{"compound": "bixbyite In2O3(111), hydroxylated, bridging OH at 3.4 per nm²", "system": "etch step *In + *OH + HF(g) + NH3(g) → *In-F + H2O(g) + NH3(g) (HF turning OH into H2O, with NH3 as the proton's relay), periodic slab with a lateral area of 1.78 nm²", "method": "r2SCAN+rVV10", "remark": "the saddle covers only a later part of the step", "O-In bond length at the saddle point, longer of two broken bonds [Å]": 3.51}